| compound | space group | method | ΔEf [eV per atom] |
|---|---|---|---|
| AcRuTlH6 | P3m1 | r²SCAN | -0.36 |
| Hf2ZrNiPt2Al3 | Amm2 | r²SCAN | -0.97 |
| BaAu6In4 | P-6 | r²SCAN | -0.41 |
| Rb2AgMg2F7 | I4/mmm | r²SCAN | -3.11 |
| SrN2 | C2/c | r²SCAN | -0.65 |
| TiNb3Mn8 | Cm | r²SCAN | -0.04 |
| Zr6Co16Si7 G phase | - | r²SCAN | -0.60 |
| K2BaSnSb2 | Pmc21 | r2SCAN+rVV10 | -0.73 |
| Mo3FeB3 | Cmcm | r²SCAN | -0.44 |
| Y2Ir4AlGe3 | P-4m2 | r²SCAN | -0.90 |
| K2SnS6O21 | P-3 | r²SCAN | -1.52 |
| Fr2DyAgF6 | Fm-3m | r²SCAN | -3.20 |
| AgCrP2O7 | P21/c | r2SCAN+U | -2.21 |
| Pd5CuAl2 | Pbam | r²SCAN | -0.64 |
| GdAg3Cl6 | C2 | r2SCAN+rVV10 | -1.44 |
| VCrMnSi | F-43m | r²SCAN | -0.36 |